Simulation summary

crystal	symmetry	case	functional	E_strained − E_unstrained [meV atom⁻¹]	average in-plane normal stress (+ tensile, − compressive) [GPa]
Si2C3	Imma	+2.4% biaxial strain in the (010) plane, other dimensions held	rVV10	21.93	12.14